Calculated properties

anisotropic Eliashberg theory in PBEsol run on Zn2KSb2 (No. 139) finished: superconducting transition temperature from anisotropic Eliashberg theory = 0.2 K